DFT results

Q: What does DFT (r2SCAN) give for an O atom (bonded to 3 In; to 3 In and 1 Zn without the defect; 3.32 Å from the defect) at an O vacancy holding one H (charge -1; as H on metal; the missing O was bonded to 3 In and 1 Zn; nearest metals Zn at 1.8 Å, In at 2.2 Å, In at 2.7 Å, In at 2.8 Å and In at 3.4 Å) in amorphous phase of In-Ga-Zn-O with 2:1:1 cation stoichiometry (remark: such values missed their lab check; a learned potential made the glass; it may ionize in a larger cell; metals trap two of the electrons, and in HSE06 such forms are almost never as stable as charge +1)?
A: The C_Q (e²qQ/h) of ¹⁷O is 5.08 MHz and the electric field gradient asymmetry parameter is 0.36.

Task: estimate the HSE06 on r²SCAN geometries result for an O atom (bonded to 1 In and 2 Ga; 2.31 Å from the defect) at an O vacancy (charge +2; the missing O was bonded to 1 In, 1 Ga and 1 Zn; nearest metals Zn at 2.0 Å, Ga at 2.3 Å, In at 2.5 Å, Ga at 3.1 Å and Ga at 3.3 Å) in non-crystalline InGaZnO4 (remark: such values missed their lab check; a learned potential made the glass).
Answer: C_Q (e²qQ/h) of ¹⁷O 6.13 MHz

Task: estimate the DFT (r2SCAN) result for an O atom (bonded to 3 Ga; 2.80 Å from the defect) at an O vacancy holding one H (charge +1; as H on metal; the missing O was bonded to 3 Ga; nearest metals Ga at 1.7 Å, Ga at 1.8 Å, Ga at 2.4 Å, Ga at 3.0 Å and Ga at 3.1 Å) in non-crystalline Ga2O3 (remark: such values missed their lab check; a learned potential made the glass; includes a lasting rearrangement of the glass).
Answer: C_Q (e²qQ/h) of ¹⁷O 6.46 MHz and electric field gradient asymmetry parameter 0.07

Task: estimate the r²SCAN with semicore states result for an O atom (bonded to 4 In at 2.15 to 2.21 Å) in amorphous phase of In-Ga-Zn-O with 10:1:1 cation stoichiometry (pristine, quenched model 1) (remark: such values missed their lab check; a learned potential made the glass).
Answer: C_Q (e²qQ/h) of ¹⁷O 2.03 MHz

Task: estimate the HSE06 on r²SCAN geometries result for an O atom (neighbours Zn at 2.09 Å (which has 4 O), In at 2.10 Å (5 O), In at 2.12 Å (6 O), Zn at 2.16 Å (4 O); 2.45 Å from the defect) at an O vacancy holding one H (charge -1; as H on metal; the missing O was bonded to 1 In and 2 Zn; nearest metals Zn at 1.8 Å, Zn at 2.0 Å, In at 2.2 Å, In at 3.2 Å and Zn at 3.3 Å) in amorphous indium-zinc oxide (1:2 In:Zn) (remark: such values missed their lab check; a learned potential made the glass; it may ionize in a larger cell; metals trap two of the electrons, and in HSE06 such forms are almost never as stable as charge +1; the sign means little, as η is near 1).
Answer: C_Q (e²qQ/h) of ¹⁷O -1.60 MHz and electric field gradient asymmetry parameter 0.94

Task: estimate the HSE06 on r²SCAN geometries result for an O atom (bonded to 4 Ga at 1.95 to 2.08 Å) in amorphous In-Ga-Zn oxide (In:Ga:Zn = 1:4:1) (defect-free, quenched sample 2) (remark: such values missed their lab check; a learned potential made the glass).
Answer: C_Q (e²qQ/h) of ¹⁷O 2.48 MHz

Q: What does HSE06 on r²SCAN geometries give for an O atom (neighbours Zn at 1.92 Å (which has 4 O), In at 2.04 Å (5 O), In at 2.09 Å (5 O); 3.88 Å from the defect) at an O vacancy holding one H (charge +1; as H on metal; the missing O was bonded to 3 In and 1 Zn; nearest metals Zn at 2.2 Å, In at 2.2 Å, In at 2.3 Å, In at 2.3 Å and Zn at 3.4 Å) in amorphous indium-zinc oxide (2:1 In:Zn) (remark: such values missed their lab check; a learned potential made the glass)?
A: The C_Q (e²qQ/h) of ¹⁷O is 5.77 MHz and the electric field gradient asymmetry parameter is 0.57.

Task: estimate the HSE06 on r²SCAN geometries result for an O atom (bonded to 1 In and 2 Zn at 1.84 to 2.05 Å) in amorphous In-Ga-Zn oxide (In:Ga:Zn = 1:1:4) (defect-free, quenched sample 3) (remark: such values missed their lab check; a learned potential made the glass; the sign means little, as η is near 1).
Answer: C_Q (e²qQ/h) of ¹⁷O 3.77 MHz

Q: What does LAK on r²SCAN geometries give for an O atom (bonded to 1 In and 2 Ga; 3.42 Å from the defect) at interstitial H (charge -1; as H on metal; nearest metals Ga at 1.6 Å, Ga at 2.6 Å, Ga at 3.1 Å, Ga at 3.2 Å and Ga at 3.3 Å) in amorphous indium-gallium oxide (1:5 In:Ga) (remark: such values missed their lab check; a learned potential made the glass; usually not the lowest form at this charge)?
A: The C_Q (e²qQ/h) of ¹⁷O is 6.51 MHz.

Task: estimate the HSE06 on r²SCAN geometries result for an O atom (bonded to 1 Ga and 3 Zn; 3.69 Å from the defect) at interstitial H (charge +1; as a hydroxyl; nearest metals Zn at 2.5 Å, Zn at 2.5 Å, Zn at 2.7 Å, Zn at 2.9 Å and Zn at 3.2 Å) in amorphous gallium-zinc oxide (1:2 Ga:Zn) (remark: such values missed their lab check; a learned potential made the glass; includes a lasting rearrangement of the glass).
Answer: C_Q (e²qQ/h) of ¹⁷O -1.93 MHz

Task: estimate the DFT (r2SCAN) result for an O atom (bonded to 2 Ga and 2 Zn; 3.39 Å from the defect) at an O vacancy (charge 0; the missing O was bonded to 3 Ga; nearest metals Ga at 1.6 Å, Ga at 1.7 Å, Ga at 2.4 Å, Ga at 2.8 Å and Zn at 3.1 Å) in amorphous gallium-zinc oxide (2:1 Ga:Zn) (remark: such values missed their lab check; a learned potential made the glass; includes a lasting rearrangement of the glass).
Answer: C_Q (e²qQ/h) of ¹⁷O -3.49 MHz and electric field gradient asymmetry parameter 0.42

Task: estimate the LAK on r²SCAN geometries result for an O atom (bonded to 2 In and 2 Zn at 1.93 to 2.24 Å) in amorphous phase of In-Ga-Zn-O with 5:1:3 cation stoichiometry (pristine, quenched model 3) (remark: such values missed their lab check; a learned potential made the glass).
Answer: C_Q (e²qQ/h) of ¹⁷O -2.68 MHz

Task: estimate the LAK on r²SCAN geometries result for an O atom (bonded to 1 In, 1 Ga and 1 Zn; 3.12 Å from the defect) at interstitial H (charge +1; as a hydroxyl; nearest metals Zn at 2.3 Å, Ga at 2.4 Å, Ga at 2.7 Å, Zn at 2.9 Å and Zn at 3.1 Å) in amorphous In-Ga-Zn oxide (In:Ga:Zn = 1:1:2) (remark: such values missed their lab check; a learned potential made the glass; includes a lasting rearrangement of the glass).
Answer: C_Q (e²qQ/h) of ¹⁷O 3.84 MHz

Task: estimate the DFT (r2SCAN) result for an O atom (bonded to 2 In and 2 Zn at 1.96 to 2.23 Å) in amorphous indium-zinc oxide (1:1 In:Zn) (pristine, quenched model 3) (remark: such values missed their lab check; a learned potential made the glass).
Answer: C_Q (e²qQ/h) of ¹⁷O 1.88 MHz and electric field gradient asymmetry parameter 0.68

Q: What does DFT (r2SCAN) give for an O atom (bonded to 3 Ga at 1.86 to 1.95 Å) in amorphous indium-gallium oxide (1:2 In:Ga) (pristine, quenched model 1) (remark: such values missed their lab check; a learned potential made the glass)?
A: The C_Q (e²qQ/h) of ¹⁷O is 4.34 MHz and the electric field gradient asymmetry parameter is 0.74.

Q: What does DFT (r2SCAN) give for an O atom (bonded to 3 In and 1 Ga; 3.69 Å from the defect) at interstitial H (charge -1; as H on metal; nearest metals In at 1.9 Å, In at 1.9 Å, Zn at 2.7 Å, In at 3.2 Å and In at 3.3 Å) in amorphous In-Ga-Zn oxide (In:Ga:Zn = 3:2:1) (remark: such values missed their lab check; a learned potential made the glass; usually not the lowest form at this charge)?
A: The C_Q (e²qQ/h) of ¹⁷O is 2.11 MHz and the electric field gradient asymmetry parameter is 0.49.

Task: estimate the r²SCAN with semicore states result for an O atom (bonded to 1 In and 2 Ga at 1.93 to 2.10 Å) in amorphous phase of In-Ga-Zn-O with 1:3:2 cation stoichiometry (pristine, quenched model 1) (remark: such values missed their lab check; a learned potential made the glass).
Answer: C_Q (e²qQ/h) of ¹⁷O 4.42 MHz

Q: What does HSE06 on r²SCAN geometries give for an O atom (bonded to 2 Ga and 1 Zn at 1.80 to 2.01 Å) in amorphous phase of In-Ga-Zn-O with 2:2:1 cation stoichiometry (pristine, quenched model 4) (remark: such values missed their lab check; a learned potential made the glass; the sign means little, as η is near 1)?
A: The C_Q (e²qQ/h) of ¹⁷O is 3.78 MHz.

Q: What does HSE06 on r²SCAN geometries give for an O atom (bonded to 1 In and 2 Ga; to 2 In and 2 Ga without the defect; 2.54 Å from the defect) at an O vacancy (charge +2; the missing O was bonded to 1 In and 3 Ga; nearest metals In at 2.0 Å, Ga at 2.3 Å, Ga at 2.5 Å, Ga at 2.6 Å and Ga at 2.9 Å) in amorphous In-Ga oxide (In:Ga = 1:1) (remark: such values missed their lab check; a learned potential made the glass)?
A: The C_Q (e²qQ/h) of ¹⁷O is -3.98 MHz.

Q: What does DFT (r2SCAN) give for an O atom (bonded to 1 Ga and 2 Zn; 1.65 Å from the defect) at interstitial H (charge +1; as a hydroxyl; nearest metals Zn at 2.4 Å, Zn at 2.4 Å, In at 2.6 Å, Zn at 2.8 Å and Zn at 2.9 Å) in amorphous phase of In-Ga-Zn-O with 3:1:1 cation stoichiometry (remark: such values missed their lab check; a learned potential made the glass)?
A: The C_Q (e²qQ/h) of ¹⁷O is -3.80 MHz and the electric field gradient asymmetry parameter is 0.70.